Simulation summary

| Formula | Symmetry | Method | Result |
|---|---|---|---|
| Fe2Sb3As | Pm | DFT-r2SCAN | single-crystal elastic constant C46 0.8 GPa |
| C10H14LiN5O3 | P-1 | r2SCAN+rVV10 | single-crystal elastic constant C24 -2.6 GPa; single-crystal elastic constant C25 -0.2 GPa; single-crystal elastic constant C26 -1.0 GPa; single-crystal elastic constant C34 -0.5 GPa; single-crystal elastic constant C35 3.5 GPa; single-crystal elastic constant C36 1.3 GPa |
| Ca9Mn2N8 | Cm | DFT-r2SCAN | single-crystal elastic constant C44 47.4 GPa; single-crystal elastic constant C55 36.3 GPa; single-crystal elastic constant C66 48.5 GPa; single-crystal elastic constant C15 15.6 GPa; single-crystal elastic constant C25 -1.7 GPa; single-crystal elastic constant C35 24.9 GPa |
| thulium nitride | Fm-3m | DFT-r2SCAN | single-crystal elastic constant C11 391 GPa; single-crystal elastic constant C12 87.0 GPa; single-crystal elastic constant C44 147 GPa |
| Tm5Ru2 | C2/c | DFT-r2SCAN | single-crystal elastic constant C46 -1.4 GPa |
| ScTi2Mn9 | R-3m | DFT-r2SCAN | single-crystal elastic constant C11 183 GPa; single-crystal elastic constant C12 13.0 GPa; single-crystal elastic constant C13 13.0 GPa; single-crystal elastic constant C33 173 GPa; single-crystal elastic constant C44 61.9 GPa; single-crystal elastic constant C14 4.0 GPa |
| La3Pd4Si2 | C2/m | DFT-r2SCAN | single-crystal elastic constant C44 19.8 GPa; single-crystal elastic constant C55 33.4 GPa; single-crystal elastic constant C66 14.3 GPa; single-crystal elastic constant C15 -10.1 GPa; single-crystal elastic constant C25 -18.2 GPa; single-crystal elastic constant C35 -7.9 GPa |
| calcium thioaluminate | Pnma | DFT-r2SCAN | single-crystal elastic constant C11 90.3 GPa; single-crystal elastic constant C12 41.9 GPa; single-crystal elastic constant C13 41.8 GPa; single-crystal elastic constant C22 93.5 GPa; single-crystal elastic constant C23 34.4 GPa; single-crystal elastic constant C33 144 GPa |
| Ba7Ca2Mn5O20 | R-3m | r2SCAN+U | single-crystal elastic constant C11 161 GPa; single-crystal elastic constant C12 62.2 GPa; single-crystal elastic constant C13 53.2 GPa; single-crystal elastic constant C33 201 GPa; single-crystal elastic constant C44 38.7 GPa; single-crystal elastic constant C14 -2.5 GPa |
| VO2F | P1 | DFT-r2SCAN | single-crystal elastic constant C44 16.4 GPa; single-crystal elastic constant C55 62.8 GPa; single-crystal elastic constant C66 49.4 GPa; single-crystal elastic constant C14 -3.0 GPa; single-crystal elastic constant C15 -3.7 GPa; single-crystal elastic constant C16 -11.5 GPa |
| MgTeO4 | P2/c | DFT-r2SCAN | single-crystal elastic constant C44 90.3 GPa; single-crystal elastic constant C55 88.4 GPa; single-crystal elastic constant C66 93.3 GPa; single-crystal elastic constant C15 24.2 GPa; single-crystal elastic constant C25 6.7 GPa; single-crystal elastic constant C35 37.2 GPa |
| IrPt2Zn6 | C2/m | DFT-r2SCAN | single-crystal elastic constant C46 -3.5 GPa |
| Ti2O(PO4)2 | P-1 | DFT-r2SCAN | single-crystal elastic constant C11 112 GPa; single-crystal elastic constant C12 24.5 GPa; single-crystal elastic constant C13 28.6 GPa; single-crystal elastic constant C22 33.1 GPa; single-crystal elastic constant C23 25.1 GPa; single-crystal elastic constant C33 89.3 GPa |
| ScMgRhGa | F-43m | DFT-r2SCAN | single-crystal elastic constant C11 131 GPa; single-crystal elastic constant C12 92.0 GPa; single-crystal elastic constant C44 63.9 GPa |
| HfNbCr4 | F-43m | DFT-r2SCAN | single-crystal elastic constant C11 317 GPa; single-crystal elastic constant C12 176 GPa; single-crystal elastic constant C44 88.7 GPa |
| FeRu3 | Pmmn | DFT-r2SCAN | single-crystal elastic constant C11 485 GPa; single-crystal elastic constant C12 151 GPa; single-crystal elastic constant C13 165 GPa; single-crystal elastic constant C22 466 GPa; single-crystal elastic constant C23 182 GPa; single-crystal elastic constant C33 471 GPa |
| YMg3Zn8 | R3m | DFT-r2SCAN | single-crystal elastic constant C11 132 GPa; single-crystal elastic constant C12 48.7 GPa; single-crystal elastic constant C13 42.4 GPa; single-crystal elastic constant C33 139 GPa; single-crystal elastic constant C44 40.0 GPa; single-crystal elastic constant C14 -9.7 GPa |
| magnesium orthotellurate | R-3 | DFT-r2SCAN | single-crystal elastic constant C11 248 GPa; single-crystal elastic constant C12 86.4 GPa; single-crystal elastic constant C13 87.8 GPa; single-crystal elastic constant C33 214 GPa; single-crystal elastic constant C44 85.9 GPa; single-crystal elastic constant C14 -6.4 GPa |
| Ba8CaAu4 | C2/m | DFT-r2SCAN | single-crystal elastic constant C46 1.4 GPa |
| iron oxyfluoride | Pmn2_1 | r2SCAN+U | single-crystal elastic constant C11 303 GPa; single-crystal elastic constant C12 116 GPa; single-crystal elastic constant C13 125 GPa; single-crystal elastic constant C22 181 GPa; single-crystal elastic constant C23 125 GPa; single-crystal elastic constant C33 190 GPa |
| C5H8NO4Tl | P2_1 | r2SCAN+rVV10 | single-crystal elastic constant C11 41.2 GPa; single-crystal elastic constant C12 23.3 GPa; single-crystal elastic constant C13 10.6 GPa; single-crystal elastic constant C22 39.9 GPa; single-crystal elastic constant C23 6.0 GPa; single-crystal elastic constant C33 41.2 GPa |
| stannite Ag2CdGeSe4 | - | r2SCAN+rVV10 | single-crystal elastic constant C11 64.7 GPa; single-crystal elastic constant C12 50.1 GPa; single-crystal elastic constant C13 49.8 GPa; single-crystal elastic constant C33 69.8 GPa; single-crystal elastic constant C44 13.6 GPa; single-crystal elastic constant C66 20.7 GPa |
| PdVSe4 | Cm | r2SCAN+rVV10 | single-crystal elastic constant C46 -5.8 GPa |
| Sr3TiV2O9 | C2 | r2SCAN+U | single-crystal elastic constant C11 321 GPa; single-crystal elastic constant C12 98.0 GPa; single-crystal elastic constant C13 98.8 GPa; single-crystal elastic constant C22 332 GPa; single-crystal elastic constant C23 99.5 GPa; single-crystal elastic constant C33 331 GPa |
| SrLa2Zn | P4/mmm | DFT-r2SCAN | single-crystal elastic constant C11 51.9 GPa; single-crystal elastic constant C12 22.0 GPa; single-crystal elastic constant C13 14.9 GPa; single-crystal elastic constant C33 38.5 GPa; single-crystal elastic constant C44 15.8 GPa; single-crystal elastic constant C66 15.2 GPa |
| Pr3Ni6Si2 | Im-3m | DFT-r2SCAN | single-crystal elastic constant C11 170 GPa; single-crystal elastic constant C12 81.6 GPa; single-crystal elastic constant C44 68.1 GPa |
| Pd2Ag3Au4 | C2/m | DFT-r2SCAN | single-crystal elastic constant C46 -3.2 GPa |
| TiTa5W6 | Immm | DFT-r2SCAN | single-crystal elastic constant C44 65.8 GPa; single-crystal elastic constant C55 77.3 GPa; single-crystal elastic constant C66 66.7 GPa |
| SrCaPd2Al4 | Amm2 | DFT-r2SCAN | single-crystal elastic constant C11 112 GPa; single-crystal elastic constant C12 57.0 GPa; single-crystal elastic constant C13 30.2 GPa; single-crystal elastic constant C22 138 GPa; single-crystal elastic constant C23 30.3 GPa; single-crystal elastic constant C33 66.9 GPa |
| colquiriite-type LiCaGaF6 | - | DFT-r2SCAN | single-crystal elastic constant C11 115 GPa; single-crystal elastic constant C12 46.5 GPa; single-crystal elastic constant C13 53.6 GPa; single-crystal elastic constant C33 103 GPa; single-crystal elastic constant C44 49.4 GPa; single-crystal elastic constant C15 16.9 GPa |
| Ba2LaHfO6 | C2/m | DFT-r2SCAN | single-crystal elastic constant C11 175 GPa; single-crystal elastic constant C12 64.4 GPa; single-crystal elastic constant C13 87.2 GPa; single-crystal elastic constant C22 171 GPa; single-crystal elastic constant C23 80.8 GPa; single-crystal elastic constant C33 173 GPa |
| Cs2Pt(CN)4Br2 | C2/c | DFT-r2SCAN | single-crystal elastic constant C44 5.7 GPa; single-crystal elastic constant C55 1.7 GPa; single-crystal elastic constant C66 1.9 GPa; single-crystal elastic constant C15 1.0 GPa; single-crystal elastic constant C25 2.4 GPa; single-crystal elastic constant C35 4.1 GPa |